Computed values

| formula | space group | system | expt. | method | remark | result |
|---|---|---|---|---|---|---|
| HfSiC<sub>2</sub> | P6<sub>3</sub>mc | under biaxial strain of -0.8% in the (0001) plane | - | PBEsol | without LO-TO splitting | top zone-centre optical mode 838 cm^-1 |
| Ga<sub>4</sub>NAs<sub>2</sub>Sb | Pmm2 | - | - | PBEsol | - | lowest optical phonon frequency at Γ (imaginary shown as negative) 53.24 cm^-1 |
| Ga<sub>5</sub>PAs<sub>4</sub> | R3m | under biaxial strain of +1% in the (0001) plane | - | GFN1-xTB (tight binding) | - | mean atomic volume 24.0 Å^3/atom |
| Mg<sub>4</sub>ZrSnO<sub>8</sub> | P2/m | - | - | rigid-ion Morse (force field) | - | mean atomic volume 11.4 Å^3/atom |
| BaTiS2H2 | Pmm2 | - | - | GLLB-SC | - | calculated minimum direct band gap 1.268 eV |
| alpha-sodium cobalt oxide | - | -3% uniaxial strain parallel to [0001] | - | PBEsol | - | average lateral strain 0.592 % |
| aluminum antimonide | - | under biaxial strain of +2.4% in the (111) plane | - | PET-OMAD-S (machine-learned potential) | - | E<sub>strained</sub> − E<sub>unstrained</sub> 11.72 meV atom⁻¹; average in-plane stress (tensile positive) 2.620 GPa |
| PbSi<sub>4</sub>C<sub>5</sub> | R3m | under biaxial strain of -1.2% in the (0001) plane | - | HSE06 | - | calculated minimum direct band gap 1.606 eV |
| niobium diselenide | - | sheet, +2.4% in-plane uniaxial strain perpendicular to the shortest lattice vector | - | PBEsol | - | N(E) within ~0.2 eV of E<sub>F</sub> 0.876 states/eV per atom; E<sub>strained</sub> − E<sub>unstrained</sub> 4.296 meV atom⁻¹; 2D uniaxial stress σ (positive in tension) 1.934 N/m |
| Re<sub>3</sub>S<sub>4</sub>Cl | P-1 | - | - | PBE+D3(BJ) | - | reciprocal of the direction-averaged inverse hole effective mass 0.734 mₑ |
| bromellite (beryllium oxide) | - | - | band gap 10.5 eV (wurtzite, approximate value) | GW (G₀W₀@PBE) | - | calculated band gap E<sub>g</sub> 10.19 eV |
| AlMo | Cmmm | on the lattice of TiMo | - | LDA | - | mean Fermi speed 5.129 10⁵ m/s |
| hafnium titanate | P4/nbm | initial Pban structure | - | r²SCAN | - | total energy with respect to the P4/nbm structure 0.000 meV atom⁻¹ |
| scandium tantalate | Pnc2 | +0.8% uniaxial strain parallel to [001] | - | LDA | - | calculated band gap E<sub>g</sub> 3.51 eV |
| CaF2 | Fm-3m | - | band gap 11.92 eV | HSE06@PBE | - | calculated band gap E<sub>g</sub> 9.83 eV |
| MgCdZn<sub>2</sub>O<sub>4</sub> | P1 | - | - | SevenNet-l3i5 (machine-learned potential) | - | mean atomic volume 13.4 Å^3/atom |